Formula & Space group & System & Theory & Remark & Result \\
\hline
trigonal ordered CdS$_{0.25}$Se$_{0.25}$Te$_{0.5}$ & P3m1 & [0001] axis strained uniaxially by +2% & optB88-vdW & - & strain-induced change in total energy 1.892 meV atom⁻¹; uniaxial stress (+ tensile, − compressive) 0.970 GPa \\
monoclinic In$_4$Sb$_3$I$_3$ & P2/m & (001) in-plane biaxial strain of -2.25%, no out-of-plane cell relaxation & PET-MAD-S 1.6 (machine-learned potential) & - & strain-induced change in total energy 5.899 meV atom⁻¹; mean in-plane stress σ$_∥$ (positive = tensile) -1.260 GPa \\
ZrCl4 & P2/c & -0.75% biaxial strain in the (010) plane & PET-OMat-S+D3(BJ) (machine-learned potential) & - & strain-induced change in total energy 0.243 meV atom⁻¹; mean in-plane stress σ$_∥$ (positive = tensile) -0.197 GPa \\
tetragonal ordered BaTi$_{0.5}$Zr$_{0.5}$O$_3$ & P4/mmm & [100] axis strained uniaxially by +1% & r²SCAN & - & strain-induced change in total energy 1.161 meV atom⁻¹; uniaxial stress (+ tensile, − compressive) 2.679 GPa \\
tetragonal Ba$_2$TiSnO$_6$ & P4/mmm & +2.4% [001] uniaxial strain, lateral dimensions fixed & LDA+U & - & strain-induced change in total energy 7.039 meV atom⁻¹; uniaxial stress (+ tensile, − compressive) 6.955 GPa \\
tetragonal ordered W$_{0.75}$Mo$_{0.25}$O$_3$ & P4 & (001) in-plane biaxial strain of -3%, no out-of-plane cell relaxation & PET-OMAD-S (machine-learned potential) & - & strain-induced change in total energy 14.55 meV atom⁻¹; mean in-plane stress σ$_∥$ (positive = tensile) -6.632 GPa \\
tetragonal BaTiO$_3$ & - & [001] axis strained uniaxially by +1.2% & rigid-ion Morse (force field) & doubtful & strain-induced change in total energy 0.749 meV atom⁻¹; uniaxial stress (+ tensile, − compressive) 1.513 GPa \\
Ce3Tl & Pm-3m & +3% biaxial strain in the (001) plane, other dimensions held & SevenNet-0 (machine-learned potential) & - & strain-induced change in total energy 13.57 meV atom⁻¹; mean in-plane stress σ$_∥$ (positive = tensile) 2.256 GPa \\
tetragonal In$_3$SbP$_2$ & I-4m2 & (110) in-plane biaxial strain of -1.5% & PET-OMat-S (machine-learned potential) & - & strain-induced change in total energy 3.004 meV atom⁻¹; mean in-plane stress σ$_∥$ (positive = tensile) -1.064 GPa \\
rhombohedral ordered Sn$_{0.5}$Ge$_{0.5}$Se & R-3m & (0001) in-plane biaxial strain of -0.5% & GGA-PBE & - & strain-induced change in total energy 0.355 meV atom⁻¹; mean in-plane stress σ$_∥$ (positive = tensile) -0.449 GPa \\
tetragonal ordered InP$_{0.2}$As$_{0.8}$ & I-4m2 & [110] axis strained uniaxially by -1.5% & GGA-PBEsol & - & strain-induced change in total energy 0.937 meV atom⁻¹; uniaxial stress (+ tensile, − compressive) -0.681 GPa \\
CdHgZr2S6 & R32 & +1.6% biaxial strain in the (0001) plane, other dimensions held & PET-OMAD-S (machine-learned potential) & - & strain-induced change in total energy 7.607 meV atom⁻¹; mean in-plane stress σ$_∥$ (positive = tensile) 3.368 GPa \\
demicheleite-(I) (BiSI) & Pnma & +1.5% uniaxial strain along [010] & PBE+D3(BJ) & - & strain-induced change in total energy 0.879 meV atom⁻¹; uniaxial stress (+ tensile, − compressive) 0.623 GPa \\
Sr$_2$MgGe$_2$O$_7$ melilite & - & [001] axis strained uniaxially by +1% & r²SCAN & - & strain-induced change in total energy 0.418 meV atom⁻¹; uniaxial stress (+ tensile, − compressive) 1.114 GPa \\
rhombohedral B$_{13}$C$_2$ & - & (10-10) in-plane biaxial strain of -0.75% & MACE-MPA-0 (machine-learned potential) & - & strain-induced change in total energy 0.920 meV atom⁻¹; mean in-plane stress σ$_∥$ (positive = tensile) -2.629 GPa \\
Cu6ZnBi & Pmm2 & +2% biaxial strain in the (010) plane & SevenNet-l3i5 (machine-learned potential) & - & strain-induced change in total energy 3.578 meV atom⁻¹; mean in-plane stress σ$_∥$ (positive = tensile) 1.930 GPa \\
rhombohedral NaInO$_2$ & R-3m & +2% [11-20] uniaxial strain, lateral dimensions fixed & MACE-MPA-0 (machine-learned potential) & - & strain-induced change in total energy 2.980 meV atom⁻¹; uniaxial stress (+ tensile, − compressive) 3.599 GPa \\
monoclinic NiAl$_7$ & C2/m & (001) in-plane biaxial strain of -0.75% & GGA-PBEsol & - & strain-induced change in total energy 0.875 meV atom⁻¹; mean in-plane stress σ$_∥$ (positive = tensile) -1.375 GPa \\
trigonal Se & P3221 & +1.6% biaxial strain in the (0001) plane, other dimensions held & PET-MAD-S 1.6+D3(BJ) (machine-learned potential) & doubtful: it relaxed to a cell whose proportions differ from the given one's by over 8% & strain-induced change in total energy 0.888 meV atom⁻¹; mean in-plane stress σ$_∥$ (positive = tensile) 0.280 GPa \\
InPS4 & I-4 & +1.5% biaxial strain in the (100) plane & r²SCAN & - & strain-induced change in total energy 1.640 meV atom⁻¹; mean in-plane stress σ$_∥$ (positive = tensile) 0.694 GPa \\
trigonal TiMoN$_2$ & P-3m1 & +3% [1-100] uniaxial strain, lateral dimensions fixed & MACE-MPA-0 (machine-learned potential) & - & strain-induced change in total energy 14.53 meV atom⁻¹; uniaxial stress (+ tensile, − compressive) 14.90 GPa \\
trigonal ordered WSe$_{1.25}$Te$_{0.75}$ & P3m1 & [1-100] axis strained uniaxially by -0.75% & PBE+D3(BJ) & - & strain-induced change in total energy 0.685 meV atom⁻¹; uniaxial stress (+ tensile, − compressive) -1.319 GPa \\
zeta-FeZn$_{13}$ & - & (001) in-plane biaxial strain of +0.8% & PET-OMAD-S (machine-learned potential) & - & strain-induced change in total energy 0.757 meV atom⁻¹; mean in-plane stress σ$_∥$ (positive = tensile) 1.100 GPa \\
MoPt2-type VNi$_2$ & - & +4.5% [100] uniaxial strain, lateral dimensions fixed & MEAM (force field) & doubtful: it relaxed to a cell whose proportions differ from the given one's by over 8% & strain-induced change in total energy 20.42 meV atom⁻¹; uniaxial stress (+ tensile, − compressive) 11.34 GPa \\
tetragonal KLaMg$_2$O$_4$ & P4/mmm & (001) in-plane biaxial strain of +3%, no out-of-plane cell relaxation & GGA-PBEsol & - & strain-induced change in total energy 23.76 meV atom⁻¹; mean in-plane stress σ$_∥$ (positive = tensile) 8.461 GPa \\
cubic Sr$_2$CrReO$_6$ & Fm-3m & (001) in-plane biaxial strain of -1% & MACE-MPA-0 (machine-learned potential) & - & strain-induced change in total energy 2.143 meV atom⁻¹; mean in-plane stress σ$_∥$ (positive = tensile) -2.829 GPa \\
wurtzite InN & P63mc & +1.5% uniaxial strain along [1-100], other dimensions held & r²SCAN & - & strain-induced change in total energy 2.180 meV atom⁻¹; uniaxial stress (+ tensile, − compressive) 3.273 GPa \\
tetragonal GeSi$_{11}$ & P-4m2 & (001) in-plane biaxial strain of +3.6% & GGA-PBE & - & strain-induced change in total energy 25.52 meV atom⁻¹; mean in-plane stress σ$_∥$ (positive = tensile) 5.241 GPa \\
anatase TiO$_2$ & I4$_1$/amd & (110) in-plane biaxial strain of +1%, no out-of-plane cell relaxation & RPBE & - & strain-induced change in total energy 2.633 meV atom⁻¹; mean in-plane stress σ$_∥$ (positive = tensile) 3.457 GPa \\
orthorhombic W$_4$Ag$_3$ & Fmm2 & [001] axis strained uniaxially by -1.5% & SevenNet-l3i5 (machine-learned potential) & - & strain-induced change in total energy 2.634 meV atom⁻¹; uniaxial stress (+ tensile, − compressive) -3.287 GPa \\
orthorhombic CoCuSi$_2$ & Pmc2$_1$ & (001) in-plane biaxial strain of +2.25%, no out-of-plane cell relaxation & PET-OMAD-S (machine-learned potential) & - & strain-induced change in total energy 11.94 meV atom⁻¹; mean in-plane stress σ$_∥$ (positive = tensile) 6.609 GPa \\
GaAs & - & (001) in-plane biaxial strain of -2.4% & GFN1-xTB (tight binding) & - & strain-induced change in total energy 7.630 meV atom⁻¹; mean in-plane stress σ$_∥$ (positive = tensile) -2.194 GPa \\